DFT results

PET-OMat-S (machine-learned potential) predicts that ordered Ga$_{0.25}$Al$_{0.75}$N (C2/m, #12) (-1% biaxial strain parallel to (001)) has an average lattice thermal conductivity at 300 K of 20.66 W/mK and an average lattice thermal conductivity of the isotopically pure crystal at 300 K of 20.80 W/mK.
Measurements on unstrained HfO2 (phase not stated) find a thermal conductivity of 1.67 W/(m K) (311 K). PET-MAD-S 1.6 (machine-learned potential) gives HfO$_{2}$ (Pca2$_{1}$, #29) (-1% [010] uniaxial strain) an average lattice thermal conductivity at 300 K of 11.64 W/mK and an average lattice thermal conductivity of the isotopically pure crystal at 300 K of 11.68 W/mK.